First-principles data

| Formula | Symmetry | Method | Density of states N(E) averaged over approximately E_F ± 0.2 eV [states/eV per atom] |
|---|---|---|---|
| TiPdS2 | P-6m2 | PBEsol+SOC | 0.858 |